Calculated properties

r²SCAN+U predicts that PbTi2SnO6 (Amm2) has a weight fraction released as O$_2$ in the first step of 6.2 %.
r2SCAN gives Ni3Ga2TiO8 (R-3m) a weight fraction released as O$_2$ in the first step of 3.3 %.
r²SCAN+U predicts that LuWO$_4$ (P2/c) has a weight fraction released as O$_2$ in the first step of 3.8 %.
r²SCAN+U predicts that SrTi$_2$Nb$_2$O$_6$ (P4/mmm) has a weight fraction released as O$_2$ in the first step of 5.2 %.
r2SCAN gives FeIrO$_4$ (I4$_1$md) a weight fraction released as O$_2$ in the first step of 1.5 %.
r²SCAN+U predicts that Pb$_2$HfTiO$_6$ (I4mm) has a weight fraction released as O$_2$ in the first step of 2.2 %.
r²SCAN+U gives LiVSiO$_4$ (Cmcm) a weight fraction released as O$_2$ in the first step of 5.3 %.